Simulation summary

Calculations on Li2Ni2Ga2Ge in #160 with r²SCAN yield a density of 6.43 g/cm³, a cohesive energy of 3.49 eV/atom and a states at Fermi level of 0.273 per eV per atom.
Calculations on Cu21Mn3Si3O12(PO4)5 in #1 with r²SCAN yield a calculated band gap of 0.92 eV.
With r²SCAN, we obtain for LaBO3 in #198 a formation energy of -3.23 eV per atom.
Calculations on MgBe2F6 in #5 with HSEsol yield a volume of 13.4 Å³ per atom.
With r²SCAN, against HSE06's band edges, we obtain for the H interstitial (H_i) in AgCuZnSiTe4 in #7 a defect's donor level, below the conduction-band bottom of 1.20 eV, a defect's deepest level, from the nearer band edge of 0.47 eV, a defect's acceptor level, above the valence-band top of 0.47 eV and a formation energy of interstitial H⁺ at the valence-band top of 1.29 eV.
Calculations on MoTc2Be in #225 with r²SCAN yield a magnetic moment of 0.00 μB per atom.
Calculations on MgAl2GeN4 in #4 with r²SCAN yield a calculated least direct gap of 3.62 eV.
With r²SCAN, we obtain for WSb2O6 in #14 a formation energy of -1.83 eV per atom.
With r²SCAN, we obtain for Li3Ti7Ir7Cu3Ga3Sb4 (3-2-12) in #146 (remark: may be polar) a surface energy of 1.70 J/m².
With HSE, we obtain for Ba3Hf2TaNbO12 in #8 a calculated band gap of 4.38 eV.
Calculations on Sr6Te2O13 in P1 with r²SCAN yield a volume of 15.9 Å³ per atom.
Calculations on BaCuGe (10-13) in #194 with r²SCAN yield a work function of 2.68 eV.
With r²SCAN, we obtain for ZnAl2P2S in #31 an energy above competing phases of 1 meV/atom.
With r²SCAN+rVV10, we obtain for Ba4AcAsS4 in #87 a calculated band gap of 0.99 eV.
With r²SCAN, we obtain for Ru7IrO16 in #71 a bulk modulus of 265 GPa.
Calculations on Cs3AsO (0 2 1) in #8 with r²SCAN (remark: may be polar) yield a surface energy of 0.18 J/m².